InZnMgBiO₆ (Pna2₁) was studied in DFT-HSE06, where its HSE06 Fermi surface complexity factor for electrons equals 1, its HSE06 conduction-band effective mass in the light-mass direction equals 0.27 m0, its maximum eigenvalue of the electron effective mass tensor at the HSE06 level equals 0.29 m0, its minimum vertical separation between the two lowest conduction bands near the CBM (HSE06) equals 1.63 eV, its assured n-type complexity factor calculated with the HSE06 hybrid functional equals 1 and its assured m*_DOS,e (HSE06) equals 0.27 m0.